First-principles data

With r2SCAN+rVV10, we obtain for BiAs (R3m, no. 160) a formation energy of -0.04 eV atom⁻¹.

Calculations on Fr$_{3}$AuSe$_{2}$ (R$\bar{3}$c, no. 167) with r2SCAN+rVV10 yield an electric field gradient V$_{zz}$ at Au of -53.4 ×10²¹ V/m², an electric field gradient asymmetry η at the gold nucleus of 0.00, an Au quadrupolar coupling constant C$_{Q}$ (absolute value) of 706 MHz and a highest ν$_{NQR}$(Au) of 353 MHz.

With DFT (r2SCAN), we obtain for SbTe$_{3}$O$_{8}$ (Ia$\bar{3}$, no. 206) an energy above the convex hull of 74 meV per atom, a cohesive energy per atom of 3.77 eV atom⁻¹, a density ρ of 5.66 g cm⁻³ and an energy of formation including the spin-orbit interaction of -1.075 eV atom⁻¹.

Calculations on MnIr$_{4}$CuGa$_{2}$ (P4/mmm, no. 123) with DFT (r2SCAN) yield an Ir quadrupolar coupling constant C$_{Q}$ (absolute value) of 66.8 MHz and a highest ν$_{NQR}$(Ir) of 36.7 MHz.

Calculations on MgFeInO$_{4}$ (Imma, no. 74) with r2SCAN with spin–orbit coupling yield a Fe orbital magnetic moment (spin quantization axis along b) of 0.015 μ_B and an orbital magnetic moment of iron with spins along c of 0.016 μ_B.

With DD-RSH-CAM, we obtain for interstitial V in tetragonal LaVO4 (I41/amd) a transition level ε(5+/4+) measured from the VBM of 0.06 eV and a transition level ε(5+/4+) measured down from the CBM of 6.19 eV.

With DFT (r2SCAN), we obtain for SrLa2Au6 (P6/mmm) an electric field gradient V$_{zz}$ at La of 1.06 ×10²¹ V/m².

Calculations on RhPtGa$_{4}$ (I4$_{1}$/amd, no. 141) with DFT (r2SCAN) yield a lowest volume plasmon energy E$_{p}$ of 14.97 eV and a width of the hyperbolic region of 0.00 eV.

With r2SCAN with spin–orbit coupling, we obtain for TiCoZn (Cmcm, no. 63) a magnetic anisotropy energy density of 0.15 MJ/m³ and a magnetic anisotropy energy (MAE) of 0.038 meV per magnetic atom.

With DFT (r2SCAN), we obtain for Ag$_{2}$GaAlS$_{4}$ (I$\bar{4}$, no. 82) a m* (hole polaron) of 1.6 m₀.

With DFT (r2SCAN), we obtain for the 189Os Mössbauer spectrum of K2Tl2OsO6 (C2/m) an Os quadrupole interaction eQV_zz of 14.02 mm/s, an electric field gradient V$_{zz}$ at Os of 19.7 ×10²¹ V/m² and an electric field gradient asymmetry η at the osmium nucleus of 0.37.

With r2SCAN with spin–orbit coupling, we obtain for Ag$_{2}$TiV$_{2}$Se$_{6}$ (C2/m, no. 12) a magnetic anisotropy energy density of 0.075 MJ/m³, a magnetic anisotropy energy (MAE) of 0.054 meV per magnetic atom and a magnetic anisotropy field H$_{K}$ of 0.94 T.

With r2SCAN+rVV10, we obtain for In$_{4}$SnGeSe$_{8}$ (R3m, no. 160) a G-modulus of 4.2 GPa, a Young's modulus of elasticity of 12.3 GPa and an elastic anisotropy index Aᵁ of 16.

Calculations on Ti$_{2}$PdPt (P4/mmm, no. 123) with DFT (r2SCAN) yield an AFM ordering temperature (T$_{N}$) of 133 K and a Weiss temperature θ$_{W}$ of 240 K.

With DFT (r2SCAN), we obtain for Ge and Ta on each other's sites in Ta5Ge3 (I4/mcm) (charge: 0) an energy cost of swapping two nearby atoms of 3.03 eV.

Calculations on the 197Au Mössbauer parameters of Sr$_{2}$AuIn (P4/mmm, no. 123) with DFT (r2SCAN) yield a Mössbauer quadrupole splitting of gold of -0.44 mm/s, an electric field gradient V$_{zz}$ at Au of -4.11 ×10²¹ V/m² and an electric field gradient asymmetry η at the gold nucleus of 0.00.